Within r2SCAN+rVV10, (N2H6)(C2O2N8) in P-1, #2 is found to have a C45 of -9.5 GPa, a C46 of 0.3 GPa and a C56 of 2.1 GPa.

Within r2SCAN+rVV10, Hg2Cs3Cl2F5 in I4/mmm, #139 is found to have an average partial charge on cesium by Bader partitioning of 0.89 e, an average partial charge on mercury by Bader partitioning of 1.20 e, an average partial charge on chlorine by Bader partitioning of -0.64 e and an average partial charge on fluorine by Bader partitioning of -0.76 e.

Sc3RhAl3Sn2 in P-62m was studied in r2SCAN, where its K_0 equals 94 GPa.

V2Ti3Si3 in P63/mcm, #193 was studied in r2SCAN, where its Ti-site V_zz equals -2.20 ×10²¹ V/m², its electric field gradient asymmetry η at the titanium nucleus equals 0.70, its magnitude of C_Q(Ti) equals 13.1 MHz, its highest nuclear quadrupole resonance frequency of titanium equals 2.67 MHz, its V-site V_zz equals -3.16 ×10²¹ V/m² and its electric field gradient asymmetry η at the vanadium nucleus equals 0.00.

Within r2SCAN, KSiSe3 in P-1 is found to have a r2SCAN-calculated gap in the absence of spin-orbit effects of 1.82 eV.

Al3CuLa3Ge2 in P-62m, #189 was studied in r2SCAN, where its CIE L* equals 80, its CIELAB a* equals 0.00, its CIE 1976 b* coordinate equals 1 and its C*_ab equals 1.

Within r2SCAN, BaRhPt2In4 in R-3m is found to have a N(E_F) including spin-orbit coupling of 0.51 per eV per atom.

Within r2SCAN, CaPt2Zn3 in P6/mmm is found to have a number of electrons in occupied 5d states per Pt atom of 9.4, a centre of gravity of the occupied Pt 5d states with respect to the Fermi energy of -3.52 eV, a number of electrons in occupied 3d states per Zn atom of 10 and a centre of gravity of the occupied Zn 3d states with respect to the Fermi energy of -7.59 eV.